First-principles data

Crystal	Symmetry	Method	Magnetisation [T]	Spin polarisation at Fermi level [%]
barium scandium oxide (Ba3Sc2O7)	I4/mmm	r²SCAN	0.12	-100